Calculated properties

When the gas-phase ion-pair formation e⁻ + TeCl(NiPr2) → TeCl⁻ + NiPr2⁺ (rearranged) + e⁻ is calculated with PBE0-D3(BJ)//ωB97X-D3(BJ) (remark: not checked against measurements), the minimum energy thermochemically required for the reaction at 0 K is 4.33 eV.
When a Zr atom (bonded to 4 N, and to O of the surface) of intact adsorbed Zr(NEtMe)4 on dried amorphous SiO2 surface with strained, exposed Si and a free OH density of 1.4 nm⁻² (surface coverage 0.69 nm⁻²) is calculated with r²SCAN+rVV10 (remark: one small patch, and a learned potential made the glass; the surface is metastable, as it has a lower form; at best metastable, as a reacted form is lower), the shortest Zr–N bond length is 2.02 Å, the Zr-N bond length (max) is 2.41 Å, the r(Zr_ads–O_surf) is 2.36 Å and the height above the topmost non-hydrogen atom of the adsorbate-free surface is 1.7 Å.
When the In-H pair (In_Zn–H_i) in wurtzite ZnO (total magnetic moment 1 μB for q = +1 and 0 μB for q = 0, metastable configuration at q = 0) is calculated with HSE (remark: one charge is never the lowest (negative U); the pair isn't bound at some charges; such energies were too low in their lab check), the vertical optical transition energy for electron ionization at q = 0 is 0.89 eV and the vertical emission energy for radiative hole capture at charge state 0 is 1.65 eV.
When Cl on C's site next to interstitial O in 4H-SiC (space group P63mc) (4H polytype, charge +1, Cs symmetry) is calculated with RPBE at r²SCAN's lattice (remark: the structure may be metastable in r2SCAN; may depend on the cell's size and k-points), the mean separation of the defect's oxygen atom from 2 neighbouring silicon atoms is 1.662 Å.
When aqueous Si–N cleavage of the Si(NHSiH3)2(NH2)-NH2 cluster model of SiN_x with water as the reactant and NH3 as the promoter (3 added explicit waters, c(etchant) = 1 mol/L, along the associative path) is calculated with ωB97M-V/SMD//B3LYP-D4 (remark: this method missed its lab check), the ΔG_RC relative to isolated reactants (T = 25 °C) is 21.8 kJ/mol, the first transition-state free energy with respect to infinitely separated reactants (silicon–oxygen bond formation and hydrogen transfer, 25 °C) is 72.3 kJ/mol, the G(first intermediate, adduct) − G(separated reactants) at 25 °C is 71.0 kJ/mol, the Gibbs energy ΔG of the 2nd intermediate (addition complex) relative to the infinitely separated reactants at 25 °C is 9.2 kJ/mol and the ΔG_PC relative to isolated reactants (T = 25 °C) is -27.9 kJ/mol.
When Si on Hf's site next to Zr on Hf's site in HfO2 (space group Pca21) (charge -1, spin 1/2, about C1 symmetry, nucleus: O with 1 Si at 1.68 Å and 2 Hf at 2.17 to 2.22 Å, 1.68 Å from the atom with the most spin) is calculated with HSE (remark: the electron may be partly the host's own), the isotropic ¹⁷O HFCC is -67.6 MHz, the ¹⁷O anisotropic hfi parameter (A∥ − a)/2 is -10.7 MHz, the integrated spin magnetization in the atom's Voronoi volume is 0.065 electrons, the PAW-sphere s spin population of the atom is 0.008 electrons and the PAW-sphere p spin population of the atom is 0.047 electrons.
When one Cd atom on a free-standing octahedral (1T) PtS2 monolayer missing one S atom from its upper face is calculated with HSE06+rVV10 on r²SCAN+rVV10 geometries (remark: not checked against measurements; assumes that the spin changes freely), the penetration barrier from above, relative to the landing site is 2.47 eV and the out-of-plane diffusion barrier across the sheet from the bottom side, from the landing site is 1.34 eV.
We ran HSE06 + one-dimensional multiphonon theory on O on N's site next to interstitial H in wurtzite AlN (space group P63mc) (net spin 1 μB at charge +1 and 0 μB at charge 0) (remark: one charge is never the lowest (negative U); such values missed their lab check badly, and real capture can be far faster) and found that its hole capture cross section by direct multiphonon emission at room temperature for the defect in charge state 0 is 1.9e-15 cm², its hole capture cross section by direct multiphonon emission at 150 K for the defect in charge state 0 is 2.6e-15 cm², its hole capture cross section by direct multiphonon emission at 450 K for the defect in charge state 0 is 1.6e-15 cm², its direct multiphonon hole capture coefficient at room temperature for the defect in charge state 0 is 1.7e-08 cm³/s and its E_a(σ_p) near 300 K, q = 0 before capture is -0.01 eV.
We ran r²SCAN+rVV10 on rev-vdW-DF2 geometries on an ordered monolayer of the phosphonic acid C4H11O3P (R-PO(OH)2 → RPO3* + H2, R = butyl) on bare (111)-oriented rhodium surface (Γ = 4.6 molecules nm⁻², 2/cell) (remark: not checked against measurements) and found that its reaction energy per molecule relative to the uncoated surface and gas-phase molecules (negative = favorable) is -1.29 eV and its surface work function prior to functionalisation is 5.25 eV.
We ran HSE on Al on B's site in h-BN (space group P63/mmc) (at the measured lattice, charge -1, spin 1/2, about Cs symmetry, nucleus: N with 3 B at 1.44 to 1.50 Å, 1.5 Å from the atom with the most spin) (remark: this charge is never the stable one) and found that its PAW-sphere p spin population of the atom is 0.043 electrons.
When a Ga atom (bonded to 5 O; 2.41 Å from the defect) at interstitial H (charge -1; as a hydroxyl; nearest metals Ga at 2.4 Å, Ga at 2.6 Å, Zn at 2.7 Å, Ga at 2.8 Å and In at 3.0 Å) in a-In–Ga–Zn–O with cation ratio In:Ga:Zn = 1:4:1 is calculated with LAK on r²SCAN geometries (remark: such values missed their lab check; a learned potential made the glass; it may ionize in a larger cell; metals trap two of the electrons, and in HSE06 such forms are almost never as stable as charge +1), the ⁷¹Ga QCC (C_Q) is -13.3 MHz.
We ran rev-vdW-DF2 on CH3N(CH3)CHCH surface species on a NiAl(100) slab with aluminum termination (remark: this method missed its lab check) and found that its E_form (ref. CH4(g), NH3(g), H2(g)) is 2.23 eV.